Formula  Space group  Method  States at the Fermi level [per eV per atom]
Ca2Pd4SbAs3  P-4m2  r2SCAN meta-GGA  0.41
K3PbNp3S8  R-3m  r2SCAN+rVV10  0.29
monoclinic ordered SrIn1.5Al0.5  Cm, No. 8  r2SCAN meta-GGA  0.26
orthorhombic Ba2Pt3In5  Ibam, No. 72  r2SCAN meta-GGA  0.52
rhombohedral Rb3Mn2Br8  R-3m, No. 166  r2SCAN+U+rVV10  0.58
Nb3Co3N  Fd-3m  r2SCAN meta-GGA  0.86
tetragonal Cr2NiB2  P4/mbm, No. 127  r2SCAN meta-GGA  0.69
CaMgPdGe2  I-4m2  r2SCAN meta-GGA  0.27
tetragonal Rh9IrZn2  P4/mmm, No. 123  r2SCAN meta-GGA  1.03
monoclinic Ni8AlB2  C2/m, No. 12  r2SCAN meta-GGA  0.59
monoclinic Ca8Ag2In  Cm, No. 8  r2SCAN meta-GGA  0.85
cubic Ru2HfIn  Fm-3m, No. 225  r2SCAN meta-GGA  0.95